Q: What does r2SCAN+rVV10 give for the (1 0 0) CsPO$_{2}$S surface [P-1] (O termination above CsS)?
A: The position of filled surface states above the valence band edge is 0.14 eV and the half the trace of the surface stress tensor (tensile positive) is 0.2 N/m.

Task: estimate the r²SCAN result for the (10-12) Ba(ClO$_{4}$)$_{2}$·3H$_{2}$O surface [P6$_{3}$/m] (O (out of OH$_{2}$) termination above OH (out of ClO$_{3}$H), ClO$_{2}$ (out of ClO$_{3}$H), O, 2 O, 2 H (out of OH$_{2}$) and Cl).
Answer: position of filled surface states above the valence band edge 0.62 eV and half the trace of the surface stress tensor (tensile positive) 0.3 N/m

Q: What does r²SCAN give for the (1 1 1) spinel ZnSc$_{2}$O$_{4}$ surface (a half layer of Sc termination above Zn)?
A: The position of filled surface states above the valence band edge is 0.14 eV, the unoccupied surface-state position below the conduction band edge is 1.10 eV and the half the trace of the surface stress tensor (tensile positive) is -1.8 N/m.

Task: estimate the r²SCAN result for the (0 1 0) Ca$_{2}$V$_{2}$O$_{7}$ surface [C2/m] (Ca termination above 2 O).
Answer: position of filled surface states above the valence band edge 0.10 eV and half the trace of the surface stress tensor (tensile positive) -0.1 N/m

Task: estimate the r²SCAN result for the (01-18) Pb$_{2}$O$_{3}$ surface [R-3] (a half layer of O termination above Pb, a half layer of O and Pb).
Answer: position of filled surface states above the valence band edge 0.19 eV and half the trace of the surface stress tensor (tensile positive) -0.3 N/m

Task: estimate the r²SCAN result for the (1 0 -1) Li$_{2}$Cu$_{2}$TeO$_{6}$ surface [C2/m] (O termination above 2 O).
Answer: position of filled surface states above the valence band edge 0.50 eV and half the trace of the surface stress tensor (tensile positive) 1.3 N/m

Task: estimate the r2SCAN+rVV10 result for the (1 0 0) Cd(NH$_{3}$)$_{2}$B$_{6}$O$_{10}$N$_{2}$H$_{6}$ surface [Fdd2] (O (out of CdN$_{2}$O$_{2}$) termination above B (out of NH$_{3}$BO), O, B, a half layer of H, a half layer of O, a half layer of H, NH$_{3}$O (out of NH$_{3}$BO), HB, CdN$_{2}$O (out of CdN$_{2}$O$_{2}$) and HB).
Answer: position of filled surface states above the valence band edge 1.39 eV and half the trace of the surface stress tensor (tensile positive) 0.2 N/m

Q: What does r2SCAN+U give for the (0 1 0) Ba$_{2}$FeO$_{4}$ surface [P2$_{1}$/c] (BaO termination above BaO)?
A: The position of filled surface states above the valence band edge is 0.23 eV and the half the trace of the surface stress tensor (tensile positive) is 0.1 N/m.

Q: What does r²SCAN give for the (21-30) 10H-ZnS surface [P6$_{3}$mc] (ZnS (out of Zn$_{3}$S$_{3}$) termination above a half layer of Zn$_{4}$S$_{4}$, Zn$_{2}$S$_{2}$ (out of Zn$_{3}$S$_{3}$) and Zn$_{3}$S$_{3}$)?
A: The position of filled surface states above the valence band edge is 0.72 eV, the unoccupied surface-state position below the conduction band edge is 0.31 eV and the half the trace of the surface stress tensor (tensile positive) is 0.1 N/m.

Q: What does r²SCAN give for the (2 0 -1) BaV$_{2}$O$_{6}$ surface [C2/m] (O termination above V)?
A: The position of filled surface states above the valence band edge is 0.44 eV and the half the trace of the surface stress tensor (tensile positive) is -0.1 N/m.

Task: estimate the r2SCAN+U result for the (0 1 3) MgAlCrO$_{4}$ spinel surface [Imma] (a half layer of Cr termination above 2 O).
Answer: position of filled surface states above the valence band edge 1.28 eV, unoccupied surface-state position below the conduction band edge 1.36 eV and half the trace of the surface stress tensor (tensile positive) 0.9 N/m

Task: estimate the r²SCAN result for the (20-1) surface of Y4Al2O9 [P21/c] (ending in half a plane of AlO2 over half a plane of Y4O5, half a plane of AlO2 and AlO2).
Answer: position of filled surface states above the valence band edge 0.86 eV, unoccupied surface-state position below the conduction band edge 0.73 eV and half the trace of the surface stress tensor (tensile positive) 0.9 N/m

Q: What does r²SCAN give for the (1 1 0) chalcopyrite ZnSnN$_{2}$ surface (ZnSnN$_{2}$ termination above ZnSnN$_{2}$)?
A: The position of filled surface states above the valence band edge is 0.15 eV and the half the trace of the surface stress tensor (tensile positive) is -0.4 N/m.

Task: estimate the r²SCAN result for the (0 0 1) perovskite SrHfS$_{3}$ surface (2 S termination above S).
Answer: position of filled surface states above the valence band edge 0.10 eV and half the trace of the surface stress tensor (tensile positive) 0.5 N/m

Q: What does r2SCAN+U give for a (01-12) slab of calcite-type manganous carbonate (top layer half a plane of CO, then O)?
A: The position of filled surface states above the valence band edge is 0.31 eV, the unoccupied surface-state position below the conduction band edge is 0.10 eV and the half the trace of the surface stress tensor (tensile positive) is 0.9 N/m.

Q: What does r2SCAN+U give for the (1 0 0) orthorhombic HoFeO$_{3}$ surface (2 O termination above Ho) (remark: 4f levels left out)?
A: The position of filled surface states above the valence band edge is 0.24 eV and the half the trace of the surface stress tensor (tensile positive) is 0.9 N/m.

Q: What does r²SCAN give for the (101) surface of orthorhombic YF3 [Pnma] (ending in F over F)?
A: The position of filled surface states above the valence band edge is 0.53 eV, the unoccupied surface-state position below the conduction band edge is 0.45 eV and the half the trace of the surface stress tensor (tensile positive) is 2.1 N/m.

Task: estimate the r²SCAN result for the (10-11) NaInO$_{2}$ surface [R-3m] (a half layer of Na termination above O).
Answer: position of filled surface states above the valence band edge 0.44 eV and half the trace of the surface stress tensor (tensile positive) 0.8 N/m

Task: estimate the r2SCAN+U result for the (1 0 1) NaCrF$_{6}$ surface [Pnma] (2 F (out of 3 F) termination above F, F (out of 3 F) and Cr).
Answer: position of filled surface states above the valence band edge 0.40 eV and half the trace of the surface stress tensor (tensile positive) 0.2 N/m

Q: What does r²SCAN give for the (0 1 0) Ta$_{2}$O$_{5}$ surface [Pmmn] (O termination above TaO)?
A: The position of filled surface states above the valence band edge is 1.32 eV and the half the trace of the surface stress tensor (tensile positive) is 4.4 N/m.

Task: estimate the r2SCAN+rVV10 result for the (0 0 1) Sr(H$_{2}$PO$_{2}$)$_{2}$ surface [C2/c] (HO termination above O).
Answer: position of filled surface states above the valence band edge 0.21 eV and half the trace of the surface stress tensor (tensile positive) 0.4 N/m

Q: What does r2SCAN+U give for the (0 1 0) Ca$_{2}$CoIrO$_{6}$ surface [P2$_{1}$/c] (O termination above O, pattern: 2 of 2 that end so)?
A: The position of filled surface states above the valence band edge is 0.47 eV and the half the trace of the surface stress tensor (tensile positive) is 0.3 N/m.

Q: What does r²SCAN give for the (0 0 1) BaTi$_{2}$O$_{5}$ surface [Pnma] (O termination above Ba)?
A: The position of filled surface states above the valence band edge is 0.43 eV and the half the trace of the surface stress tensor (tensile positive) is 2.5 N/m.

Q: What does r²SCAN give for a (1 0 -2)-oriented surface of Na(H$_{3}$PO$_{4}$)(H$_{2}$PO$_{4}$) [P2$_{1}$/c] (H termination above H and O)?
A: The position of filled surface states above the valence band edge is 0.31 eV and the half the trace of the surface stress tensor (tensile positive) is 0.3 N/m.

Task: estimate the r²SCAN result for the (11-20) La$_{3}$AgSiS$_{7}$ surface [P6$_{3}$] (a half layer of Ag$_{2}$Si$_{2}$S$_{2}$ termination above S).
Answer: position of filled surface states above the valence band edge 0.39 eV and half the trace of the surface stress tensor (tensile positive) 0.5 N/m

Q: What does r²SCAN give for the (10-14) surface of Ba2CaB6O12 [R-3c] (ending in O (out of BaO) over Ba (out of BaO) and B)?
A: The position of filled surface states above the valence band edge is 0.92 eV and the half the trace of the surface stress tensor (tensile positive) is 0.6 N/m.

Q: What does r²SCAN give for the (1 1 0) wolframite-type MgWO$_{4}$ surface (2 O termination above MgW)?
A: The position of filled surface states above the valence band edge is 0.13 eV and the half the trace of the surface stress tensor (tensile positive) is 1.3 N/m.

Task: estimate the r²SCAN result for the (001) surface of NaMgF3 [Pnma] (ending in 2 F over F).
Answer: position of filled surface states above the valence band edge 0.62 eV, unoccupied surface-state position below the conduction band edge 0.52 eV and half the trace of the surface stress tensor (tensile positive) 1.3 N/m

Task: estimate the r²SCAN result for the (1 0 0) ordered ZnSiAs$_{0.5}$P$_{1.5}$ surface [C2] (a half layer of P termination above ZnSi).
Answer: position of filled surface states above the valence band edge 0.12 eV, unoccupied surface-state position below the conduction band edge 0.49 eV and half the trace of the surface stress tensor (tensile positive) 1.2 N/m

Q: What does r2SCAN+U give for the (3 1 1) spinel CdFe$_{2}$O$_{4}$ surface (a half layer of Fe termination above 2 O)?
A: The position of filled surface states above the valence band edge is 0.44 eV, the unoccupied surface-state position below the conduction band edge is 0.88 eV and the half the trace of the surface stress tensor (tensile positive) is 1.7 N/m.

Q: What does r²SCAN give for a (0 0 1)-oriented surface of PbBiO(AsO$_{4}$) [C2/m] (O termination above As)?
A: The position of filled surface states above the valence band edge is 0.13 eV and the half the trace of the surface stress tensor (tensile positive) is 0.2 N/m.

Task: estimate the r2SCAN+U result for the (01-12) Rb$_{2}$Nb$_{6}$VCl$_{18}$ surface [R-3] (Rb termination above Cl).
Answer: position of filled surface states above the valence band edge 0.17 eV and half the trace of the surface stress tensor (tensile positive) 0.2 N/m